Simulation summary

Q: What does r2SCAN give for HfNiAl2 (space group Cmcm)?
A: The formation energy is -0.63 eV/atom.

Q: What does r2SCAN give for SrNiPtSi2 (space group I-4m2)?
A: The formation energy is -0.74 eV/atom.

Q: What does r2SCAN give for SrAuSn (space group C2/m)?
A: The formation energy is -0.75 eV/atom.

Task: estimate the r2SCAN+rVV10 result for Ca3Bi2O (space group Cmcm).
Answer: formation energy -1.69 eV/atom

Q: What does r2SCAN+rVV10 give for La4YBi5 (space group I4/m)?
A: The formation energy is -1.26 eV/atom.

Q: What does r2SCAN give for HfZrMoCu (space group F-43m)?
A: The formation energy is -0.07 eV/atom.

Task: estimate the r2SCAN result for TiNi4Al5 (space group P4/mmm).
Answer: formation energy -0.63 eV/atom

Task: estimate the r2SCAN result for InTaO4 (space group I41md).
Answer: formation energy -2.57 eV/atom

Task: estimate the r2SCAN result for LiCaNb2O6F (space group I-4m2).
Answer: formation energy -3.06 eV/atom

Task: estimate the r2SCAN result for AgPd2Rh3Se8 (space group R3m).
Answer: formation energy -0.42 eV/atom

Q: What does r2SCAN+rVV10 give for Sr2AgZrSe5 (space group Cmc21)?
A: The formation energy is -1.54 eV/atom.

Task: estimate the r2SCAN result for Sr2Rh2Ge (space group C2/c).
Answer: formation energy -0.58 eV/atom